DFT results

Q: What does r2SCAN+rVV10 give for monoclinic C₁₀H₁₂N₂O₆SZn (space group C2/c)?
A: The elastic stiffness constant C11 is 36.7 GPa, the elastic stiffness constant C12 is 6.4 GPa, the elastic stiffness constant C13 is 11.5 GPa, the elastic stiffness constant C22 is 63.8 GPa, the elastic stiffness constant C23 is 17.4 GPa and the elastic stiffness constant C33 is 46.7 GPa.

Task: estimate the DFT (r2SCAN) result for orthorhombic Tb₂NpN₄ (space group Pbam).
Answer: electron m* (∥ c) 0.87 m0, electron effective mass along [100] 0.90 m0 and electron effective mass along [010] 8.5 m0